compound  system  theory  remark  result
gas-phase dissociative electron attachment e⁻ + InMe(nPr) → In(nPr)⁻ + CH3  -  CCSD(T)//ωB97X-D3(BJ)  not checked against measurements  0 K thermochemical threshold energy 0.88 eV
the gas-phase dissociation Mo(CO)4(NMe3)⁻ → Mo(CO)3(NMe3)⁻ + CO  -  ωB97M-V//ωB97X-D3(BJ)  not checked against measurements  energy change on dissociation at 0 K 1.88 eV
Σ13 (510)[001] symmetric tilt grain boundary in C11b MoSi2  -  DFT (r2SCAN)  not checked against measurements  grain-boundary energy γ_GB 1.698 J/m^2; excess volume per unit area 0.20 Å
gadolinium-doped wurtzite AlN (16.7% of cation sites)  (0001) film, -1% biaxial strain, one Al40Gd8N48 SQS, lowest-barrier unconstrained switching path found, 48 f.u.  HSE06 on r2SCAN+rVV10 geometries  not checked against measurements  transition-state energy for polarization switching, relative to the initial polar state 60.6 meV per formula unit